DFT results

formula  case  theory  remark  log₁₀ of the forward rate constant k_f (s⁻¹) at 200 °C  log₁₀ of the forward rate constant k_f (s⁻¹) at 300 °C  log₁₀ of the forward rate constant k_f (s⁻¹) at 400 °C  log10 k_b (s⁻¹ per site, unit coverages) at 300 °C
breakdown of CCHC(O)CHC already adsorbed on ruthenium (0001) into CCHCO* and CHC*  -  harmonic transition-state theory on optB88-vdW//rev-vdW-DF2  the same calculation in rev-vdW-DF2 missed its lab check on barriers  1.6  3.7  5.2  4.2
reaction MoO(acac)2(OH)* → MoO(acac)2* + OH* on Mo(110)  acac: acetylacetonate  harmonic transition-state theory on r2SCAN+rVV10//rev-vdW-DF2  the same calculation in rev-vdW-DF2 missed its lab check on barriers  4.4  6.0  7.1  0.5